First-principles data

BaMo2F8 (space group Immm), (010) surface, 8.3 Å film by WC (remark: not the ground state) => conduction band minimum below the vacuum level 3.85 eV
HfSn₂S₆ (space group C2/m, No. 12) by TM => 50th-percentile optical transition energy 5.304 eV
MgZrSb₂ (space group P3̄m1, No. 164) by optB86b-vdW => DOS within ~0.2 eV of EF 0.341 states/eV per atom, ⟨vF⟩ 5.387 10⁵ m/s
RbKFe₂Se₄ (space group C2, No. 5), Ni substituting for Fe (Ni_Fe) (site 2 of 2), site fraction 1/8 by r²SCAN => calculated largest energy gap near the Fermi level 0.626 eV, calculated highest occupied to lowest unoccupied eigenvalue gap 0.626 eV
Pt4Au (space group I4/m), (101) surface, 10.0 Å film by GGA-PBEsol => DOS within ~0.2 eV of EF 1.596 states/eV per atom
Rb₂HfCl₆ (rubidium hafnium chloride), (101̄1) slab, film thickness ~12 Å, {111}-oriented with respect to the parent cubic axes, K in place of the outermost Rb by HSE (remark: doubtful: the cells may differ in a second way, such as a distortion that only some of them made, so their differences needn't come from the stated change) => IP 8.21 eV
BaCaAu2 (space group Fm-3m) by HSE => calculated energy band gap 0.00 eV
PdSnSe₄ (space group C2/m, No. 12) by HSE06+D3 => atomic volume 23.1 Å³ per atom
Ta3Nb5N12 (space group Pm) by r²SCAN (remark: doubtful: the cells may differ in a second way, such as a distortion that only some of them made, so their differences needn't come from the stated change) => DOS within ~0.4 eV of EF 0.217 states/eV per atom, enthalpy of mixing ΔH_mix from the Pnma end members Ta₂N₃ and Nb₂N₃ -7.492 meV atom⁻¹
Sb₆S₄Se₂Te₃ (space group Cm, No. 8), nanosheet, 2-layer by HSE12s => calculated Eg^dir 0.682 eV, orientationally averaged effective hole mass (harmonic average) 0.547 m_0
rhombohedral LaNiO₃ by r2SCAN-L => DOS within ~0.4 eV of EF 0.188 states/eV per atom, DOS spin polarization near EF 25.37 %, largest single-site spin moment (m_max) 0.881 μB
Sr₂SnO₄ (strontium orthostannate) (space group P4₂/ncm, No. 138), Ge substituting for Sn (Ge_Sn), site fraction 1/4 by MS-B86bl (remark: doubtful: it includes the strain energy of another functional's geometry) => energy of substitution 0.01 eV
(0001) Mn₂Ga₂Si surface (space group P3̄m1, No. 164), thickness t = 14.9 Å by MS-B86bl => electron work function 4.32 eV
Li₆NCl₃ (space group P3̄m1, No. 164), Se substituting for Cl (Se_Cl) (site 1 of 2), site fraction 1/12 by DD-r2SCANH (remark: doubtful) => calculated largest energy gap near the Fermi level 4.074 eV, net spin magnetization integrated over the cell 0.000 μB, largest single-site spin moment (m_max) 0.000 μB
CaZrO₃ (calcium zirconate) (space group R3̄, No. 148) by LDA (remark: doubtful) => orientationally averaged effective hole mass (harmonic average) 2.487 m_0
Ta₄NbTe₄ (space group I4/m, No. 87) by r²SCAN (remark: doubtful: it relaxed to a cell whose proportions differ from the given one's by over 8%) => formation energy per atom -0.25 eV/atom